First-principles data

Formula; System; Functional; Remark; Activation energy of the vacancy hop relative to that of Ta itself (difference in barriers minus vacancy binding) [eV]
Rh_Ta substitutional defect in amorphous Ta50N32O18; average over sites; PBEsol on r²SCAN geometries; "not checked against measurements; a learned potential made the glass; only 1 site gave a value; sites were chosen for an easy hop of the host's atom"; 0.58
Zn_Ta substitutional defect in amorphous Cu50Ta50; average over sites; r2SCAN; "this method missed its lab check; a learned potential made the glass; only 2 sites gave a value; sites were chosen for an easy hop of the host's atom"; -0.15
Pd on Ta's site in amorphous Ta50C25N25; mean over sites; r2SCAN; "not checked against measurements; a learned potential made the glass; some hops end in hardly any well; some hops differ from the host atom's; only 2 sites gave a value; sites were chosen for an easy hop of the host's atom"; -1.03
Ge_Ta substitutional defect in amorphous Ta4N; average over sites; RPBE on r²SCAN geometries; "not checked against measurements; a learned potential made the glass; other atoms move most in some hops; some hops don't start from their lowest state; some hops differ from the host atom's; sites were chosen for an easy hop of the host's atom"; -0.16